At the DFT-LDA level, orthorhombic Sr3GeO in Imma, #74 (remark: doubtful: it includes the strain energy of another functional's geometry) shows a formation energy of -1.6 eV/atom. At the GGA-PBEsol level, rhombohedral Ga4NP3 in R3m, #160 shows a formation energy of -0.3 eV/atom. According to rSCAN, BaMgPd2Cd2 in P-3m1 (remark: doubtful: it includes the strain energy of another functional's geometry) has a formation energy of -0.5 eV/atom. According to BLYP, tetragonal Sr2SnO3F2 in P4/nmm, #129 (remark: doubtful: it includes the strain energy of another functional's geometry) has a formation energy of -2.8 eV/atom. At the MACE-MPA-0 (machine-learned potential) level, tetragonal Cu8SnSi in P4/m, #83 shows a formation energy of 0.0 eV/atom. At the MS1 level, tetragonal HfNb2N in P4/nmm, #129 shows a formation energy of -0.8 eV/atom. According to PET-OMAD-S (machine-learned potential), monoclinic CsTlCu2Br2Cl2 in C2, #5 has a formation energy of -0.9 eV/atom. At the BEEF-vdW level, rhombohedral Mo2InC in R3m, #160 shows a formation energy of 0.0 eV/atom. According to HSE, tetragonal K2SrIn in P4/mmm, #123 has a formation energy of 0.1 eV/atom. At the DFT-LDA level, rhombohedral Li4SrSb2 in R-3m, #166 shows a formation energy of -0.9 eV/atom. According to DFT-LDA, tetragonal LaNiSn in P4/nmm, #129 (remark: doubtful: it includes the strain energy of another functional's geometry) has a formation energy of -0.3 eV/atom. According to GGA-PBEsol, cubic Ti3CrN4 in Pm-3m, #221 has a formation energy of -1.6 eV/atom.